Computed values

At the r2SCAN meta-GGA level, Ba2PdPt2 in #71 (remark: metallic, and in good metals electrons carry most of the heat) shows a ratio of bulk to shear moduli (K/G) of 3.00, a speed of longitudinal sound waves of 3.24 km s⁻¹, a shear-wave speed cs of 1.56 km s⁻¹, an average sound velocity of 1.75 km s⁻¹, a Debye temperature θD of 178 K and a minimum lattice thermal conductivity of 0.41 W/m·K.